Calculated properties

a 2-atom Rh cluster on Ti(0001), lowest flat-lying form; PBEsol (remark: includes a change of the slab's own moment; the program warned about an electronic state; the slab's magnetism may be an artefact); r<sub>min</sub>(Rh-Rh) within the cluster 3.06 Å; min. distance to a surface titanium atom 2.32 Å; sum of the Hirshfeld spin moments of the cluster atoms 0.0 Bohr magnetons; cluster–support adhesion energy, E<sub>adh</sub> (gas-phase cluster fixed in the adsorbed geometry as reference, positive for binding) 13.41 eV
monoclinic HfO2 in P21/c, Sn on Hf's site next to interstitial H, charge 0, spin 1/2, about C1 symmetry; HSE06 (remark: this charge is never the stable one); net unpaired spin on all hydrogen atoms combined 0.00 electrons; net unpaired spin on all hafnium atoms combined 0.07 electrons; net unpaired spin on all oxygen atoms combined 0.51 electrons; net unpaired spin on all tin atoms combined 0.42 electrons
monoclinic arsenic selenide, Ta on the As site (Ta<sub>As</sub>), on the 4e site with 3 Se neighbours at a mean 2.42 Å; HSE06 (remark: this charge state isn't settled); shortest Ta–Se bond length, q = -1 2.38 Å; Ta displacement from the ideal lattice site, charge state -1 1.00 Å; shortest Ta–Se bond length, q = -2 2.50 Å; Ta displacement from the ideal lattice site, charge state -2 0.89 Å
cubic Y2O3 in Ia-3, interstitial O, charge 0, atom: Y with 7 O at 2.25 to 2.43 Å, 2.4 Å from the defect; r2SCAN; ground-state partial charge on yttrium from Bader analysis 2.21 e; shift in the QTAIM atomic charge of Y from its value in the defect-free crystal 0.01 e
Ru(0001) (clean surface), reaction MoO2Cl2 → MoOCl2* + O* at a full inhibitor layer of butylphosphonic acid (bound by BuPO3H2 → PC4H10O3* + ½ H2; 5.7 per nm²), 1.57 nm² cell, gas at 10 Pa; transition-state theory on r²SCAN+rVV10 (remark: not checked against measurements; an inhibitor lifts off the surface, over an unknown barrier; from a constrained structure, not a true saddle; includes a rearrangement of the surface; other bonds change too; the adsorbed precursor is ionized, so this holds only at about one per cell; the inhibitors move aside, over an unknown barrier; the product can fall back, so it assumes a further step that takes 1 s; the reference layer relaxed to a lower form; the top may be a constrained point on the way into the layer; with estimated vibrations); log10 of the site-normalised net rate (s⁻¹) at 250 °C, parallel reactions not considered -17.5; log10 of the site-normalised net rate (s⁻¹) at 400 °C, parallel reactions not considered -13.6; log10 of the site-normalised net rate (s⁻¹) at 550 °C, parallel reactions not considered -12.6
bare RuAl(110), Cl atom (in Cl2Si; bonded to Si, and to Ru of the surface) of reacted SiCl4 (split into Cl2Si (on Ru) and 2 × Cl (on Al and Ru)), coverage 1.00 per nm²; r²SCAN ΔSCF on r²SCAN+rVV10 geometries (remark: its lab check passed, but had no case like this; other products may be lower); binding energy E<sub>b</sub> of the chlorine 2p3/2 level with respect to the Fermi energy after calibration to one experimental line 199.27 eV
HfReSi in P-62m, r2SCAN structure; r2SCAN; v<sub>F</sub> (Fermi-surface average) 4.13 ×10⁵ m/s
P21/c ZrO<sub>2</sub> with 6.25% of the cations replaced by In, charge-balanced by O vacancies at 1.56% site concentration, clamped to the polar phase's (001) plane at -2% biaxial strain, in its own lowest orientation, one quasi-random Zr30In2O63 cell; r2SCAN (remark: not checked against measurements); smallest of the three pseudocubic lattice parameters 4.978 Å; median of the three pseudocubic lattice parameters 5.180 Å; max(a<sub>pc</sub>, b<sub>pc</sub>, c<sub>pc</sub>) 5.409 Å
amorphous In-Ga-Zn oxide (In:Ga:Zn = 2:2:1), Zn atom (bonded to 5 O; 3.14 Å from the defect) at interstitial H (charge +1; as a hydroxyl; nearest metals Ga at 2.5 Å, Zn at 2.6 Å, In at 2.8 Å, In at 2.8 Å and In at 3.0 Å); r2SCAN (remark: such values missed their lab check; a learned potential made the glass); ⁶⁷Zn NQCC (C_Q) 8.6 MHz; asymmetry parameter η of the electric field gradient tensor 0.26
hydroxylated wurtzite ZnO(0001), with 5.6 bridging OH per nm², surface O atom (bonded to H and Zn, and to Zn of the adsorbate; 0.6 Å above the adsorbate-free surface's top heavy atom) beside the adsorbed product of the step O-ZnEt* + O3 → O-Zn(OOOEt)* (earlier: ZnEt2 binds at O-H and loses Et as C2H6), coverage 0.92 per nm²; HSE06 ΔSCF on r²SCAN+rVV10 geometries (remark: its lab check passed, but had no case like this; the slab has an unscreened polarization field; the slab's own field lowers the top's lines by roughly 0.2 eV against the substrate's; the product may have lower forms); O 1s binding energy (referenced to the vacuum level of the adsorbate-free surface, calibrated to one measured line) 534.93 eV; O 1s core-level shift with respect to the substrate line 1.82 eV
reaction NH<sub>3</sub>* + F* → NH<sub>2</sub>* + HF* on Si-terminated tetragonal MoSi<sub>2</sub>(112); harmonic transition-state theory on RPBE//rev-vdW-DF2; 200 °C forward rate constant per site at unit coverages, log10(k/s⁻¹) 0.5; 300 °C forward rate constant per site at unit coverages, log10(k/s⁻¹) 2.5; 400 °C forward rate constant per site at unit coverages, log10(k/s⁻¹) 3.9
gas-phase dissociative ionization e⁻ + InHEt2 → InEt2⁺ + H + 2 e⁻; B2GP-PLYP-D3(BJ)//ωB97X-D3(BJ) (remark: not checked against measurements); thermochemical threshold at 0 K 8.50 eV
cubic Laves phase MgCu<sub>2</sub>, r2SCAN structure; PBEsol; ρ₀λ figure of merit in the constant-mean-free-path approximation 8.15 ×10⁻¹⁶ Ω m²
bare C54-TiSi2(001), bis(cyclopentadienyl)dihydridomolybdenum adsorbed, 1.57 nm² cell, gas at 10 Pa; transition-state theory on optB88-vdW//r²SCAN+rVV10 (remark: not checked against measurements; the adsorbed molecule has a nearly broken bond; the slab has a lower form); log10(θ) at adsorption-desorption equilibrium for the intact molecule, 250 °C, reactions ignored 0.0
wurtzite AlN with B on 4.17% of the cation sites, (0001) film at +2% biaxial strain, one quasi-random Al46B2N48 cell; r2SCAN (remark: not checked against measurements); low-frequency dielectric constant for E ⊥ c, clamped cell 8.51; c-axis static dielectric constant, strain-clamped 9.69
bromellite (beryllium oxide), In on the Be site (In<sub>Be</sub>); r²SCAN with HSE06 band edges (remark: the host's gap may be too narrow; this method missed its lab check); (0/+) charge transition level above the VBM 6.45 eV; (0/+) charge transition level below the CBM 3.11 eV; (-/0) charge transition level above the VBM 6.80 eV; (-/0) charge transition level below the CBM 2.77 eV
W substituting for Al at the Σ3 (112)[1-10] symmetric tilt grain boundary in CsCl-type NiAl, 2.49 solute atoms per nm²; r²SCAN + Landauer transport (remark: this method missed its lab check on pure metals' clean boundaries; may not be converged); ΔRA relative to the clean boundary 0.526 fΩ m²; resistance-area product 0.817 fΩ m²; mean electron reflection probability 46.1 %; Landauer–Büttiker conductance per unit area 0.5641 ×10¹⁵ S/m²
H<sub>2</sub>_ad → 2 H_ad on Ir(111) with a preadsorbed Si layer of 16.5 atoms nm⁻², 1.03 nm² cell; optB88-vdW//rev-vdW-DF2 (remark: the same calculation in rev-vdW-DF2 missed its lab check on clean surfaces' barriers; the layer has a lower arrangement that the search missed; the layer is metastable); transition-state energy relative to the separately adsorbed products 1.85 eV; apparent activation energy relative to the gas-phase reactant 0.61 eV
free pair of neutral hydrogen and hafnium atoms, lowest electronic state found; scalar-relativistic r²SCAN; highest occupied orbital eigenvalue ε<sub>H</sub> at 1.3 Å -3.35 eV; highest occupied orbital eigenvalue ε<sub>H</sub> at 1.4 Å -3.39 eV
(111) surface of platinum carrying 8.4 O per nm² on the terrace, etch step *PtO + *O → PtO2(g) (the Pt is an adatom, and takes O from the terrace), 1.07 nm² cell; rev-vdW-DF2//r²SCAN+rVV10 (remark: not checked against measurements); reaction energy to the separated products 0.31 eV; reaction energy to the adsorbed products, before desorption -1.24 eV; reaction energy of the product desorption step 1.55 eV
stack of α-In2Se3-type Ga2Se3 (fourfold side down), α-In2Se3-type Ga2Se3 (fourfold side down) and α-In2Se3-type Ga2Se3 (fourfold side up) (bottom to top) in AbBcA BaAcB AcBbA stacking, sites lettered from the bottom, anions in capitals; LDA (remark: not checked against measurements; rough, as the gap is nearly or fully closed; the LDA lacks long-range dispersion); interlayer binding energy per interface 10.68 meV/Å²
elementary step *NH → *H + *N on the Co/Si-terminated (110) surface of CoSi<sub>2</sub>; r²SCAN+rVV10//rev-vdW-DF2 (remark: the same calculation in rev-vdW-DF2 missed its lab check); forward activation barrier from the adsorbed reactant 1.75 eV
product complex (PC) of Si(OCH<sub>3</sub>)<sub>3</sub>(CH<sub>2</sub>CH<sub>2</sub>CH<sub>3</sub>)(g) + Si(O)(OSiH<sub>3</sub>)<sub>3</sub>(g) → Si(OCH<sub>3</sub>)<sub>3</sub>(CH<sub>2</sub>CH<sub>2</sub>CH<sub>2</sub>)(g) + Si(OH)(OSiH<sub>3</sub>)<sub>3</sub>(g), doublet; second reactant: a molecular model of a non-bridging oxygen, which is an Si-O radical; surface modeled: silica; PW6B95-D3(BJ)//ωB97X-D3(BJ) (remark: not checked against measurements); enthalpy minus the summed enthalpies of the isolated reactants, all at 298 K -134.3 kJ mol⁻¹
amorphous form of InGaZnO<sub>4</sub>, 96 O atoms, defect-free, quenched sample 8; r²SCAN with semicore states (remark: such values missed their lab check; a learned potential made the glass); absolute oxygen-17 quadrupolar coupling C_Q averaged over all oxygen atoms 3.62 MHz; mean absolute ¹⁷O quadrupolar coupling constant C_Q over the 48 sites coordinated by 3 metal atoms 4.61 MHz; mean absolute ¹⁷O quadrupolar coupling constant C_Q over the 47 sites coordinated by 4 metal atoms 2.55 MHz
4-cation-layer rutile (P42/mnm) GeO<sub>2</sub>(110) slab in vacuum, 2×1 cell, with 2 × (O replaced by NH) on each face per 36 Å² cell; one-shot HSE06 on r²SCAN+rVV10 orbitals and geometries (remark: not checked against measurements); γ<sub>surf</sub> (mean of both faces, relative to the crystal and free NH3 and H2O at 0 K) 1.13 J/m2; energy relative to the bulk rutile (P42/mnm) phase and free NH3 and H2O at 0 K 314.9 meV per cation; substitution energy relative to the clean slab, per O replaced by NH, with NH<sub>3</sub> as reactant and H<sub>2</sub>O as by-product (negative if exothermic) 0.112 eV
molybdenum in Im-3m, 1/2[1-11](110) slip, under 3% compressive strain along the plane's normal, counting the work against that constant stress; r2SCAN; length of the slip vector, b 2.729 Å
cyclic CCCHCHCH adsorbed on Si-terminated TaSi<sub>2</sub>(10-12); rev-vdW-DF2 (remark: the surface itself rearranges); net QTAIM charge on the adsorbate -1.84 e; adsorption-induced work function change at a coverage of one adsorbate per 1.53 nm² -0.44 eV; wavenumber of the stiffest harmonic adsorbate mode 3126 cm-1
bare TiN(100), reaction [C2H3O2]* + MoF6 → F* + [C2H3O2]MoF5* at a full inhibitor layer of acetic acid (bound by AcOH → C2H3O2* + ½ H2; 5.6 per nm²), 1.78 nm² cell; rev-vdW-DF2//r²SCAN+rVV10 (remark: not checked against measurements; from a constrained structure, not a true saddle); transition-state level, with the zero of energy at the separated reactants -0.44 eV
gaseous TiF4(SMe2), name: (dimethyl sulfide)tetrafluorotitanium; ωB97X-D3(BJ); charge on the Ti atom from Hirshfeld population analysis (HPA) 0.67 e; Hirshfeld charge on each F atom -0.23 e; Hirshfeld charge on the dimethyl sulfide ligand 0.27 e
Ti(OH)<sub>4</sub>(H<sub>2</sub>O)<sub>2</sub>(aq) + H⁺ + H<sub>2</sub>NSO<sub>3</sub>⁻ = Ti(H<sub>2</sub>NSO<sub>3</sub>)(OH)<sub>3</sub>(H<sub>2</sub>O)<sub>2</sub>(aq) + H<sub>2</sub>O, ligand, in any protonation state: sulfamate; r²SCAN-D4/SMD//B3LYP-D4 with 12 explicit outer waters (remark: not checked against measurements, and ωB97M-V/SMD's mean absolute error on binding constants is 1.8 log units); log_10 K (25 °C) 5.3
hexagonal gallium nitride, B on the Ga site (B<sub>Ga</sub>), charge +1, spin 1/2, about C3v symmetry, nucleus: N with 4 Ga at 1.94 to 1.95 Å, 2.98 Å from the atom with the most spin, mean of 3 alike; r²SCAN on HSE06 geometries (remark: in a test radical the isotropic part was over 25% off the all-electron value); isotropic part of the nitrogen-14 hyperfine tensor 4.93 MHz; ¹⁴N anisotropic hyperfine constant b (A∥ = a + 2b) 2.79 MHz
layered hexagonal (held flat) AlN with Be on 6.25% of the cation sites and compensating vacancies on 2.08% of the N sites, stress-free, one quasi-random Al45Be3N47 cell; PBEsol (remark: the same calculation in HSE06 missed its lab check); calculated bandgap energy (counting any defect levels) 1.38 eV